DFT results

Within r2SCAN+D3(BJ), a Ti atom occupying an Al lattice site (Ti_Al) in cubic Al2Pd (Fm-3m) (substituted fraction x = 1/32) (remark: doubtful) is found to have a density of states within about 0.4 eV of the Fermi level of 0.368 states/eV per atom.

Within GGA-PBEsol, hexagonal AuPd3YB (P6/mmm) is found to have a density of states within about 0.4 eV of the Fermi level of 0.374 states/eV per atom.

A neutral Yb vacancy (V_Yb) in cubic MnYb2S4 (Fd-3m) (28-atom simulation cell) was studied in LDA (remark: 4f moments left out), where its density of states within about 0.4 eV of the Fermi level equals 0.334 states/eV per atom, its spin polarisation near the Fermi level equals 98.42 %, its net spin moment of the cell equals 17 μB and its largest spin moment on one atom equals 3.886 μB.

Within OFR2, cubic perovskite NbBaO3 (Pm-3m) is found to have a density of states within about 0.4 eV of the Fermi level of 0.257 states/eV per atom.